Compound; System; Theory; Remark; Result
CuAu-I ordered In0.5Ga0.5As; He(i) diffusion, an ordered alloy, path: the lowest for long-range travel within one plane, charge 0; r2SCAN; "a rival form or path lies close; not checked against measurements"; "migration energy Em at ΔV/V0 = -1.5% (hydrostatic) 0.495 eV; migration energy Em at ΔV/V0 = +1.5% (hydrostatic) 0.469 eV; migration barrier Em (ε_biaxial = -2%, (001) plane) 0.496 eV; migration barrier Em (ε_biaxial = +2%, (001) plane) 0.458 eV; lowest migration barrier over all orientations with uniaxial stress along tetragonal [100] giving -1% strain 0.473 eV; lowest migration barrier over all orientations with uniaxial stress along tetragonal [100] giving +1% strain 0.464 eV"
sinoite (disilicon dinitride oxide); Au(i) diffusion, path: the lowest for long-range travel along one line, charge -1; r2SCAN; "a rival form or path lies close; not checked against measurements"; "migration energy Em at ΔV/V0 = -1.5% (hydrostatic) 0.623 eV; migration energy Em at ΔV/V0 = +1.5% (hydrostatic) 0.556 eV; migration barrier Em (ε_biaxial = +2%, (001) plane) 0.466 eV; migration barrier Em, uniaxially stressed along [100] to -1% strain 0.611 eV; migration barrier Em, uniaxially stressed along [100] to +1% strain 0.565 eV"
Au (gold); C(i) diffusion, path: the lowest for long-range travel; PBEsol; this method missed its lab check; "migration energy Em at ΔV/V0 = -1.5% (hydrostatic) 0.514 eV; migration energy Em at ΔV/V0 = +1.5% (hydrostatic) 0.532 eV; Em at -2% biaxial (111) in-plane strain, most favourable orientation 0.458 eV; Em at +2% biaxial (111) in-plane strain, most favourable orientation 0.404 eV; activation energy for migration in the most favorable orientation, uniaxially stressed along [100] to -1% strain 0.518 eV; activation energy for migration in the most favorable orientation, uniaxially stressed along [100] to +1% strain 0.522 eV"